Simulation summary

crystal & space group & case & functional & remark & result & observed \\
\hline
Ta2Be17 & R-3m, rhombohedral & neutral B interstitial defect, 38-atom cell & HISS & - & density of states within about 0.4 eV of the Fermi level 0.134 states/eV per atom & - \\
lithium chloride (LiCl) & P6_3/mmc, hexagonal & - & HSE06 & - & theoretical band gap 7.78 eV & LiCl (Fm-3m): band gap = 9.5 eV (approximate, exciton absorption not clearly separated, optical absorption) \\
MnC2O6 & R-3 & sheet, 4 layers & HISS & doubtful: the result may have an error that comes from the set-up or the analysis & mean electron effective mass 5.69 m_e & - \\
ordered Zr3Ga0.5Al0.5 & P-6m2, hexagonal & neutral Zr-site vacancy (site 2 of 2), 24-atom cell & r2SCAN & - & density of states within about 0.4 eV of the Fermi level 0.888 states/eV per atom & - \\